Q: What does r2SCAN+U give for Mn2(SO4)(OH)2 in C2/c (remark: without LO-TO splitting)?
A: The highest Γ-point phonon frequency is 3652 cm⁻¹.

Q: What does r2SCAN give for Mg6SeS5 in C2/m (T/K = 600)?
A: The phonon thermal conductivity is 3.2 W/m·K, the isotope-pure lattice thermal conductivity (LTC) is 3.2 W/m·K, the phonon thermal conductivity for a grain size of 100 nm is 2.4 W/m·K, the phononic thermal diffusivity is 1.4 mm²/s, the CV per unit volume is 2.23 MJ/(m³ K) and the anharmonic phonon linewidth as a percentage of phonon frequency (weighted by heat capacity) is 4.8.